Simulation summary

According to DFT (r2SCAN), one additional C atom incorporated in an amorphous Ta2N matrix (in one cell, at the highest saddle of the easiest endless path, with nearby atoms Ta 2.00, Ta 2.03, Ta 2.18, Ta 2.42 Å away, without zero-point energy) (remark: not checked against measurements; an unconverged hop may be higher; for H in metallic glasses such barriers are mostly above the measured ones; a learned potential made the glass) has an activation energy of permeation (per atom, from diamond) of 1.80 eV and a diffusion activation energy of 2.93 eV.

According to r2SCAN+rVV10, MoO2Cl2 adsorbed on a full inhibitor layer of hexamethyldisilazane (bound by SiMe3(NHSiMe3) → Si2C6H18N* + ½ H2; 1.7 per nm²), less one molecule per cell, on bare TiN(100) (1.78 nm² cell) (remark: its electronic state is in doubt) has a closest Mo···N contact, Mo of the molecule to N of the surface of 2.04 Å, a closest O···Ti contact, O of the molecule to Ti of the surface of 1.92 Å, a height of the precursor's Mo relative to the undisturbed layer's topmost non-H atom of -3.1 Å and a net Bader charge of the adsorbed molecule of -1.67 e.

At the DFT (r2SCAN) level, Zr migration by the vacancy mechanism in hexagonal La2O3 (P-3m1) (path: the lowest for long-range travel within one plane, on La's site, paired with a vacancy of La, charge -2) (remark: a rival form or path lies close; not checked against measurements) shows a lowest eigenvalue of the saddle-point elastic dipole tensor relative to the orientation-averaged ground state (positive for lattice expansion) of 2.8 eV, a second-largest eigenvalue of the migration dipole tensor P_sad − ⟨P_gs⟩, ground state averaged over its orientations, positive sign for dilation of 6.4 eV and a highest principal value of the activation elastic dipole tensor (saddle point minus orientation-averaged ground state, positive for expansion) of 7.3 eV.

According to DFT (r2SCAN), a vacancy of Al in zinc-blende AlAs (F-43m) (in its lowest form at each charge) (remark: the spin is unsure; not checked against measurements) has a ΔV_rel (q = -1, E_F = E_V) of -7.4 Å3, a V_rel (q = -1, E_F = CBM) of -4.2 Å3, a lowest (most negative or least positive) strain derivative of the formation energy among defect orientations, (001) biaxial tension, charge state -1, Fermi level at the valence band maximum of 6 meV/%, a (dE_f/dε_∥)_max over orientations, (001) biaxial strain, tension positive, q = -1, E_F = E_VBM of 52 meV/%, a lowest slope of formation energy vs. tensile strain among defect orientations, uniaxial stress along [110], charge -1, Fermi level at the valence band maximum of -24 meV/% and a strain coefficient of the formation energy (tension positive) for uniaxial loading along [110] with free lateral relaxation, most positive over orientations, charge -1, Fermi level at E_V of 29 meV/%.

According to r2SCAN+rVV10, the reaction H(g) → H(surface) on initially bare CoSi2(111), ending in a Si-Co-Si trilayer, after adsorbing 0.9 H per nm² (surface area of 1.10 nm² per cell) (remark: not checked against measurements) has an avg. reaction energy, zero to current coverage of -2.95 eV.

At the RPBE//rev-vdW-DF2 level, the reaction Ru(PhEt)* → Ru(cyclo[C(CHCH3)CHCHCHCHCH])* + H* on Ru(0001) (PhEt: ethylbenzene) shows an activation energy (E_a) relative to the adsorbed reactant state of 1.13 eV.

At the r2SCAN with HSE06 band edges level, a Pt dopant on a Ga site (Pt_Ga) in zinc-blende gallium(III) arsenide (F-43m, No. 216) shows a ZPL (h⁺ capture at q = -1) of 0.76 eV.

According to rev-vdW-DF2, CH2C adsorbed on Si-terminated Mo3Si(110) (remark: this method missed its lab check) has an E_f (vs. CH4(g), H2(g)) of 2.15 eV.